ZnAl2Se4 (space group No. 111); LDA; ΔH_f -0.81 eV atom⁻¹
MgZn2S2Se (space group No. 44); PET-OMat-S (machine-learned potential); ΔH_f -0.95 eV atom⁻¹
InSbSe4 (space group No. 12); PET-OMAD-S (machine-learned potential); ΔH_f -0.25 eV atom⁻¹
NaCl-type GaSb; PET-OMat-S (machine-learned potential); ΔH_f 0.07 eV atom⁻¹ [measured: GaSb (zincblende, F-43m): formation enthalpy = -44 kJ/mol (298 K)]
In2AlAsSb2 (space group No. 119); rSCAN; ΔH_f -0.28 eV atom⁻¹
Mg2CdZnSe2S2 (space group No. 5); PET-OMAD-S (machine-learned potential); ΔH_f -0.99 eV atom⁻¹
Cs2BiF6 (space group No. 164); PBEsol; ΔH_f -2.47 eV atom⁻¹
Sr2IrNi (space group No. 160); MACE-MPA-0 (machine-learned potential) (remark: doubtful: it includes the strain energy of another functional's geometry); ΔH_f -0.22 eV atom⁻¹